Calculated properties

At the PBEsol+DMFT level, Mn₆GeSi [No. 200] (remark: doubtful: the result may owe much to the strain of another method's geometry) shows a largest screened d-shell local moment in the paramagnetic phase of 1.275 Bohr magnetons, a largest instantaneous d-electron local moment of 2.344 Bohr magnetons and a m*/m_band of 2.731.

At the PET-OMat-S (machine-learned potential) level, the (001) surface of MgHf2S4 [C2/m] (16.4 Å film) shows a surface energy γ of 1.5 J/m².

At the OFR2 level, carbon substituting for aluminum (C_{Al}) (4-fold site) in dicalcium aluminate [No. 46] (1 in 8) shows a cell spin magnetic moment of 1 Bohr magnetons and a maximum local spin moment of 0.258 Bohr magnetons.

According to optB88-vdW, chlorine substituting for oxygen (Cl_{O}) (site 3 of 4) in La-123 [No. 99] (1 in 28) has a DOS near E_F (about ±0.4 eV) of 0.370 states/eV per atom.

At the PBEsol+DMFT level, mercury substituting for aluminum (Hg_{Al}) in Heusler NbCo₂Al [No. 225] (1 in 8) shows a largest screened d-shell local moment in the paramagnetic phase of 0.554 Bohr magnetons and a largest instantaneous d-electron local moment of 1.714 Bohr magnetons.

According to r²SCAN, SnPbSeTe [I-4m2] has a formation energy from the elements of -0.4 eV per atom.

According to PBEsol, LaSnSbO₆ [No. 149] (remark: without LO-TO splitting) has a highest optical phonon frequency at Γ of 654 cm⁻¹.

According to N12, Rb₃As₂ [No. 15] has a DOS near E_F (about ±0.2 eV) of 1.067 states/eV per atom.